{"compound": "Zn6SeS2Te3", "space_group": "P31m, #157", "method": "Stillinger-Weber (force field)", "softest optical mode frequency at q = 0 (negative if unstable) [cm-1]": 80.96}
{"compound": "SnTiS4", "space_group": "P-3m1, #164", "method": "optB86b-vdW", "softest optical mode frequency at q = 0 (negative if unstable) [cm-1]": 27.07}
{"compound": "Mg2GeHfO6", "space_group": "R3, #146", "method": "SevenNet-0+D3(BJ) (machine-learned potential)", "softest optical mode frequency at q = 0 (negative if unstable) [cm-1]": 143.4}
{"compound": "TlNaSn2I6", "space_group": "P4/mmm", "method": "PET-MAD-S 1.6 (machine-learned potential)", "softest optical mode frequency at q = 0 (negative if unstable) [cm-1]": -87.28}
{"compound": "WTiAs2", "space_group": "Imm2, #44", "system": "biaxial ε∥ = -0.5%, (010) plane", "method": "optB88-vdW", "softest optical mode frequency at q = 0 (negative if unstable) [cm-1]": 131.9}
{"compound": "SnZr2HfO8", "space_group": "P-4m2, #115", "method": "MACE-MPA-0 (machine-learned potential)", "softest optical mode frequency at q = 0 (negative if unstable) [cm-1]": -82.11}
{"compound": "TiS2 (titanium disulphide)", "system": "two-dimensional crystal, lattice fixed to that of TiSe2", "method": "WC", "softest optical mode frequency at q = 0 (negative if unstable) [cm-1]": 42.59}
{"compound": "NaNbO3 (sodium metaniobate)", "space_group": "Amm2, #38", "method": "PBEsol", "remark": "doubtful", "softest optical mode frequency at q = 0 (negative if unstable) [cm-1]": 54.00}
{"compound": "zinc-blende boron monophosphide", "space_group": "F-43m, #216", "system": "[110] axis strained uniaxially by -2%", "method": "PBE", "softest optical mode frequency at q = 0 (negative if unstable) [cm-1]": 801.5}
{"compound": "SnSiO4", "space_group": "F-43m", "method": "PBEsol", "softest optical mode frequency at q = 0 (negative if unstable) [cm-1]": -123.2}
{"compound": "HfS2", "system": "sheet", "method": "PBEsol", "softest optical mode frequency at q = 0 (negative if unstable) [cm-1]": 155.8}
{"compound": "Ni3PtGe2Si2", "space_group": "Pm, #6", "method": "MACE-MPA-0 (machine-learned potential)", "softest optical mode frequency at q = 0 (negative if unstable) [cm-1]": 79.96}